Simulation summary

LiNbO3-type lithium metatantalate, +2% uniaxial strain along [11-20]
functional: DFT (PBEsol)
strain-induced change in total energy: 2.410 meV per atom
tension-positive uniaxial stress: 4.046 GPa

rock-salt SnTe in Fm-3m, +2% biaxial strain in the (110) plane, other dimensions held
functional: revPBE
strain-induced change in total energy: 7.339 meV per atom
average in-plane stress (tensile positive): 1.674 GPa

AlBN2 in P3m1, -1% biaxial strain in the (0001) plane
functional: PET-MAD-S 1.6 (machine-learned potential)
strain-induced change in total energy: 3.102 meV per atom
average in-plane stress (tensile positive): -6.180 GPa

titanium(IV) oxide(B), -1.2% biaxial strain in the (010) plane
functional: DFT (PBEsol)
strain-induced change in total energy: 3.938 meV per atom
average in-plane stress (tensile positive): -4.211 GPa

HfZrTiSe6 (hafnium zirconium titanium selenide), freestanding sheet, -2.4% biaxial strain in its plane
functional: PET-OMAD-S (machine-learned potential)
strain-induced change in total energy: 9.668 meV per atom
average in-plane stress (tensile positive): -1.751 N/m

ordered Ga0.75Al0.25As in P3m1, -1.5% uniaxial strain along [0001]
functional: DFT (PBE)
strain-induced change in total energy: 2.313 meV per atom
tension-positive uniaxial stress: -2.018 GPa

ZrPtS4, sheet, -0.8% uniaxial strain along a shortest lattice vector
functional: PET-OMat-S+D3(BJ) (machine-learned potential)
strain-induced change in total energy: 0.640 meV per atom
uniaxial membrane stress (negative in compression): -0.722 N/m

ZnSnO3 (zinc tin trioxide) in C2/m, +3% uniaxial strain along [001]
functional: DFT (PBE)
strain-induced change in total energy: 3.659 meV per atom
tension-positive uniaxial stress: 3.304 GPa

ordered Al2Mg0.5Zn0.5O4 in F-43m, +2% biaxial strain in the (111) plane
functional: SevenNet-l3i5 (machine-learned potential)
strain-induced change in total energy: 9.529 meV per atom
average in-plane stress (tensile positive): 7.594 GPa

trigonal elemental selenium in P3221, +0.8% biaxial strain in the (10-10) plane
functional: PET-OMat-S+D3(BJ) (machine-learned potential)
strain-induced change in total energy: 0.583 meV per atom
average in-plane stress (tensile positive): 0.419 GPa

HfTiC in R3m, +1% biaxial strain in the (0001) plane, other dimensions held
functional: MACE-MPA-0 (machine-learned potential)
strain-induced change in total energy: 3.525 meV per atom
average in-plane stress (tensile positive): 3.748 GPa

La2YLuO6 (lanthanum yttrium lutetium oxide) in P3m1, +0.5% uniaxial strain along [0001]
functional: MACE-MPA-0 (machine-learned potential)
strain-induced change in total energy: 0.122 meV per atom
tension-positive uniaxial stress: 0.525 GPa

ordered MoS1.75Se0.25 in Pm, +2.25% uniaxial strain along [010]
functional: PET-OMAD-S+D3(BJ) (machine-learned potential)
strain-induced change in total energy: 5.341 meV per atom
tension-positive uniaxial stress: 4.594 GPa

LiCrS2 (lithium chromium sulfide) in C2/m, +0.5% uniaxial strain along [001]
functional: MACE-MPA-0 (machine-learned potential)
strain-induced change in total energy: 0.131 meV per atom
tension-positive uniaxial stress: 0.515 GPa

MgZnSe2 in P4/mmm, +4.5% shear strain between [110] and [001]
functional: DFT (PBEsol)
strain-induced change in total energy: 4.996 meV per atom
τ_shear: 1.791 GPa

wurtzite boron monophosphide in P63mc, +2% biaxial strain in the (0001) plane, other dimensions held
functional: DFT (PBE)
strain-induced change in total energy: 12.74 meV per atom
average in-plane stress (tensile positive): 8.382 GPa

AsBrW, freestanding sheet, +1% biaxial strain in its plane
functional: rev-vdW-DF2
strain-induced change in total energy: 2.196 meV per atom
average in-plane stress (tensile positive): 1.128 N/m

orthorhombic LaBCO, +3% biaxial strain in the (001) plane
functional: PET-OMAD-S (machine-learned potential)
strain-induced change in total energy: 17.01 meV per atom
average in-plane stress (tensile positive): 5.728 GPa

CaINNa2 in P4/mmm, -1.5% uniaxial strain along [100]
functional: PBE0+D4
remark: doubtful: it includes the strain energy of another functional's geometry
strain-induced change in total energy: -1.475 meV per atom

N2NbSY in P-6m2, +0.5% uniaxial strain along [0001]
functional: DFT (PBEsol)
strain-induced change in total energy: 0.180 meV per atom
tension-positive uniaxial stress: 0.880 GPa

intermetallic PdSn4 in Ccce, -1.5% uniaxial strain along [001], other dimensions held
functional: SevenNet-l3i5 (machine-learned potential)
strain-induced change in total energy: 1.181 meV per atom
tension-positive uniaxial stress: -1.046 GPa

Pb6SeTe5 in P-3m1, -2% uniaxial strain along [11-20]
functional: DFT (PBEsol)
strain-induced change in total energy: 2.019 meV per atom
tension-positive uniaxial stress: -0.989 GPa

Cd3GeIn2O8 in Cm, -1% biaxial strain in the (001) plane
functional: SevenNet-0+D3(BJ) (machine-learned potential)
strain-induced change in total energy: 1.151 meV per atom
average in-plane stress (tensile positive): -1.366 GPa

Ca2Si3C in R32, +2.4% uniaxial strain along [1-100]
functional: PET-MAD-S 1.6 (machine-learned potential)
strain-induced change in total energy: 2.712 meV per atom
tension-positive uniaxial stress: 1.963 GPa

ordered SrHf0.5Ti0.5O3 in Fm-3m, +0.8% biaxial strain in the (111) plane
functional: MACE-MPA-0 (machine-learned potential)
strain-induced change in total energy: 1.647 meV per atom
average in-plane stress (tensile positive): 2.486 GPa

Pt4S3Se3Te2 in Pm, +3% uniaxial strain along [100]
functional: vdW-DF-C09
strain-induced change in total energy: 1.758 meV per atom
tension-positive uniaxial stress: 0.910 GPa

SrCaNCl in R3m, +2.4% biaxial strain in the (0001) plane
functional: PET-OMAD-S (machine-learned potential)
strain-induced change in total energy: 8.623 meV per atom
average in-plane stress (tensile positive): 2.776 GPa

ordered Al0.75In0.25N in Pm-3m, -3% uniaxial strain along [110], other dimensions held
functional: DFT-LDA
strain-induced change in total energy: 14.95 meV per atom
tension-positive uniaxial stress: -17.21 GPa

ordered Cd0.25Hg0.25Zn0.5Te in I-4, +2.25% uniaxial strain along [110]
functional: Stillinger-Weber (force field)
strain-induced change in total energy: 2.335 meV per atom
tension-positive uniaxial stress: 1.108 GPa

Bi2FeAlO6 in R3, -1% uniaxial strain along [0001]
functional: MACE-MPA-0 (machine-learned potential)
remark: not the ground state
strain-induced change in total energy: 0.601 meV per atom
tension-positive uniaxial stress: -1.559 GPa

Al3NP2 in C222, -1% uniaxial strain along [100]
functional: DFT (PBEsol)
strain-induced change in total energy: 0.566 meV per atom
tension-positive uniaxial stress: -1.070 GPa

Al2PAs in P3m1, +1.2% shear strain between [0001] and [1-100]
functional: PET-OMat-S+D3(BJ) (machine-learned potential)
strain-induced change in total energy: 0.336 meV per atom
τ_shear: 0.422 GPa